Relaxed structures from a DFT study of P on N's site next to interstitial Ga in GaN (P63mc)

They can include metastable forms, forms that only their symmetry keeps from distorting, and reference structures, such as a clean host or a free molecule. Many lattices were held, and may come from another functional. Learned potentials proposed many of the starting structures, and made any amorphous part.

A supercell with the defect (37 Ga, 35 N and 1 P atoms, charge +3), relaxed in r2SCAN:
73
Lattice="-7.9599 2.7574 5.1846 7.9599 -2.7574 5.1846 4.7759 8.2721 5.1846" pbc="T T T"
N 0 1.825 1.952
Ga -1.606 0.941 2.611
Ga 1.597 0.966 2.6
N 1.607 0.914 4.522
N 3.101 3.622 4.5
N -0.008 3.676 4.542
N 6.387 -1.838 4.565
N -1.532 0.918 4.556
N 4.765 0.914 4.552
N -3.137 3.699 4.555
Ga 4.628 4.527 5.017
Ga 4.812 -0.903 5.188
Ga 0.042 1.846 5.18
Ga 3.183 1.804 5.186
Ga 6.332 1.798 5.204
Ga -1.567 4.597 5.223
Ga 1.558 4.583 5.179
Ga 3.11 7.367 5.196
Ga -2.977 1.94 5.304
Ga 6.457 5.564 6.297
N 4.783 -0.919 7.116
N 3.22 1.847 7.127
N 6.364 1.781 7.144
N 0.018 1.86 7.123
N -4.768 4.574 7.116
N 1.624 4.585 7.119
N 4.877 4.657 7.078
N -0.009 7.302 7.085
N 3.141 7.38 7.139
N -3.095 1.884 7.223
N -1.574 4.604 7.155
N 7.901 4.563 7.181
N 6.317 7.313 7.181
Ga 1.605 0.961 7.728
Ga -4.803 6.412 7.736
Ga 1.583 6.415 7.734
Ga -1.521 0.926 7.815
Ga 4.77 0.884 7.797
Ga 7.968 0.898 7.787
Ga 9.589 3.639 7.792
Ga -3.158 3.728 7.809
Ga 0.014 3.685 7.777
Ga 3.184 3.661 7.762
Ga -1.594 6.432 7.758
Ga 6.344 3.508 7.906
Ga 4.626 6.5 7.91
Ga 8.126 6.523 7.92
N 1.563 1.1 9.681
N -0.012 3.729 9.723
N 3.245 3.655 9.698
N 9.531 3.66 9.715
N 1.726 6.316 9.684
N -1.636 6.391 9.746
N -3.262 9.201 9.735
N 6.348 3.671 9.779
N 4.762 6.425 9.787
N 7.968 6.433 9.795
P -0.036 9.171 9.761
Ga 7.951 4.56 10.341
Ga 0.13 6.966 10.314
Ga 6.343 7.374 10.342
Ga -1.86 10.418 10.305
Ga 3.234 1.835 10.36
Ga -0.047 1.928 10.382
Ga 1.647 4.501 10.353
Ga 4.773 4.594 10.41
Ga 3.191 7.377 10.408
N 1.579 4.588 12.297
N 3.159 7.37 12.34
N 6.323 7.392 12.274
N 4.762 4.596 12.359
Ga 7.927 6.417 12.692
Ga 4.764 6.449 12.934

A supercell with the defect (37 Ga, 35 N and 1 P atoms, charge +3), relaxed in HSE06:
73
Lattice="-7.9599 2.7574 5.1846 7.9599 -2.7574 5.1846 4.7759 8.2721 5.1846" pbc="T T T"
N 0 1.825 1.952
Ga -1.607 0.941 2.611
Ga 1.597 0.969 2.602
N 1.607 0.914 4.523
N 3.103 3.623 4.5
N -0.008 3.677 4.543
N 6.388 -1.838 4.566
N -1.533 0.918 4.557
N 4.766 0.915 4.553
N -3.138 3.699 4.557
Ga 4.628 4.527 5.012
Ga 4.814 -0.901 5.189
Ga 0.042 1.846 5.18
Ga 3.183 1.804 5.184
Ga 6.332 1.799 5.204
Ga -1.568 4.597 5.222
Ga 1.558 4.582 5.178
Ga 3.11 7.366 5.196
Ga -2.975 1.941 5.306
Ga 6.458 5.564 6.309
N 4.783 -0.919 7.116
N 3.22 1.846 7.128
N 6.364 1.783 7.146
N 0.018 1.86 7.123
N -4.768 4.574 7.118
N 1.624 4.586 7.119
N 4.882 4.66 7.074
N -0.008 7.304 7.085
N 3.141 7.379 7.141
N -3.094 1.884 7.225
N -1.574 4.604 7.155
N 7.899 4.566 7.179
N 6.317 7.31 7.178
Ga 1.604 0.96 7.727
Ga -4.803 6.411 7.735
Ga 1.583 6.415 7.733
Ga -1.52 0.926 7.816
Ga 4.77 0.883 7.798
Ga 7.967 0.897 7.787
Ga 9.592 3.637 7.793
Ga -3.156 3.728 7.809
Ga 0.013 3.684 7.776
Ga 3.178 3.658 7.763
Ga -1.593 6.432 7.756
Ga 6.346 3.507 7.906
Ga 4.624 6.503 7.91
Ga 8.131 6.527 7.923
N 1.561 1.097 9.683
N -0.012 3.729 9.725
N 3.244 3.655 9.699
N 9.531 3.66 9.715
N 1.722 6.316 9.685
N -1.634 6.392 9.748
N -3.261 9.201 9.737
N 6.349 3.671 9.777
N 4.761 6.426 9.785
N 7.97 6.434 9.794
P -0.04 9.169 9.763
Ga 7.951 4.56 10.34
Ga 0.129 6.962 10.312
Ga 6.342 7.374 10.34
Ga -1.866 10.42 10.304
Ga 3.233 1.834 10.36
Ga -0.046 1.929 10.381
Ga 1.647 4.502 10.353
Ga 4.773 4.593 10.407
Ga 3.19 7.376 10.408
N 1.579 4.588 12.298
N 3.159 7.37 12.34
N 6.324 7.391 12.272
N 4.763 4.596 12.358
Ga 7.928 6.418 12.686
Ga 4.765 6.449 12.932

A supercell with the defect (37 Ga, 35 N and 1 P atoms, charge +3), relaxed in PBEsol:
73
Lattice="-7.9599 2.7574 5.1846 7.9599 -2.7574 5.1846 4.7759 8.2721 5.1846" pbc="T T T"
N -0.001 1.825 1.952
Ga -1.606 0.941 2.612
Ga 1.598 0.972 2.602
N 1.608 0.917 4.523
N 3.104 3.623 4.501
N -0.007 3.676 4.542
N 6.387 -1.838 4.566
N -1.532 0.917 4.556
N 4.765 0.912 4.553
N -3.138 3.698 4.555
Ga 4.632 4.53 5.017
Ga 4.812 -0.903 5.189
Ga 0.041 1.846 5.181
Ga 3.184 1.805 5.186
Ga 6.332 1.796 5.204
Ga -1.567 4.596 5.222
Ga 1.559 4.582 5.179
Ga 3.108 7.367 5.196
Ga -2.975 1.94 5.305
Ga 6.461 5.566 6.304
N 4.783 -0.919 7.117
N 3.22 1.847 7.128
N 6.364 1.779 7.144
N 0.019 1.859 7.123
N -4.767 4.576 7.117
N 1.623 4.586 7.119
N 4.877 4.657 7.08
N -0.009 7.303 7.082
N 3.139 7.381 7.139
N -3.092 1.885 7.223
N -1.573 4.603 7.154
N 7.905 4.558 7.184
N 6.314 7.32 7.184
Ga 1.606 0.96 7.728
Ga -4.8 6.413 7.737
Ga 1.582 6.416 7.734
Ga -1.519 0.926 7.817
Ga 4.769 0.883 7.798
Ga 7.969 0.898 7.788
Ga 9.593 3.637 7.793
Ga -3.156 3.729 7.81
Ga 0.014 3.684 7.777
Ga 3.18 3.66 7.764
Ga -1.593 6.432 7.756
Ga 6.345 3.506 7.906
Ga 4.624 6.503 7.91
Ga 8.129 6.526 7.92
N 1.563 1.101 9.681
N -0.012 3.728 9.723
N 3.244 3.654 9.699
N 9.531 3.659 9.715
N 1.726 6.315 9.683
N -1.635 6.385 9.741
N -3.266 9.204 9.731
N 6.347 3.67 9.779
N 4.76 6.426 9.787
N 7.968 6.433 9.793
P -0.038 9.17 9.76
Ga 7.95 4.559 10.338
Ga 0.128 6.96 10.313
Ga 6.341 7.375 10.338
Ga -1.866 10.42 10.307
Ga 3.234 1.834 10.361
Ga -0.047 1.928 10.383
Ga 1.646 4.5 10.354
Ga 4.772 4.593 10.408
Ga 3.19 7.377 10.409
N 1.58 4.587 12.298
N 3.16 7.371 12.34
N 6.324 7.393 12.271
N 4.764 4.597 12.356
Ga 7.926 6.417 12.688
Ga 4.766 6.45 12.932

A supercell with the defect (37 Ga, 35 N and 1 P atoms, charge +3), relaxed in RPBE:
73
Lattice="-7.9599 2.7574 5.1846 7.9599 -2.7574 5.1846 4.7759 8.2721 5.1846" pbc="T T T"
N -0.001 1.824 1.952
Ga -1.607 0.94 2.612
Ga 1.598 0.968 2.6
N 1.606 0.914 4.522
N 3.09 3.615 4.496
N -0.012 3.677 4.542
N 6.39 -1.839 4.566
N -1.532 0.916 4.555
N 4.765 0.914 4.552
N -3.137 3.696 4.555
Ga 4.614 4.522 5.014
Ga 4.813 -0.904 5.187
Ga 0.042 1.847 5.179
Ga 3.182 1.8 5.187
Ga 6.33 1.802 5.206
Ga -1.569 4.598 5.225
Ga 1.554 4.583 5.18
Ga 3.111 7.366 5.198
Ga -2.977 1.937 5.305
Ga 6.449 5.558 6.276
N 4.783 -0.92 7.117
N 3.222 1.846 7.127
N 6.363 1.78 7.144
N 0.018 1.861 7.121
N -4.767 4.572 7.115
N 1.623 4.585 7.119
N 4.865 4.651 7.081
N -0.008 7.302 7.086
N 3.141 7.381 7.138
N -3.094 1.884 7.223
N -1.574 4.607 7.158
N 7.906 4.561 7.183
N 6.318 7.317 7.183
Ga 1.607 0.962 7.725
Ga -4.805 6.41 7.732
Ga 1.584 6.417 7.732
Ga -1.519 0.926 7.817
Ga 4.769 0.882 7.799
Ga 7.967 0.898 7.788
Ga 9.592 3.638 7.793
Ga -3.157 3.728 7.809
Ga 0.014 3.686 7.776
Ga 3.184 3.661 7.763
Ga -1.593 6.436 7.763
Ga 6.342 3.508 7.907
Ga 4.625 6.499 7.911
Ga 8.123 6.521 7.913
N 1.563 1.114 9.677
N -0.014 3.736 9.722
N 3.249 3.653 9.699
N 9.533 3.658 9.716
N 1.74 6.312 9.68
N -3.259 9.2 9.739
N 6.347 3.673 9.781
N -1.636 6.397 9.751
N 4.764 6.424 9.79
N 7.969 6.433 9.793
P -0.036 9.171 9.759
Ga 7.952 4.561 10.338
Ga 0.144 6.96 10.315
Ga 6.344 7.373 10.339
Ga -1.859 10.433 10.308
Ga 3.238 1.833 10.359
Ga -0.05 1.934 10.384
Ga 1.649 4.496 10.353
Ga 4.773 4.594 10.413
Ga 3.195 7.379 10.412
N 1.577 4.588 12.295
N 3.161 7.371 12.343
N 6.323 7.394 12.274
N 4.762 4.597 12.363
Ga 7.927 6.417 12.693
Ga 4.768 6.45 12.937
